Simulation summary

[r2SCAN meta-GGA] Sn6VTa5 (space group C2/m, #12): average distance d_avg from V to the 10 nearest atoms = 2.851 angstrom, average distance d_avg from Ta to the 10 nearest atoms = 2.882 angstrom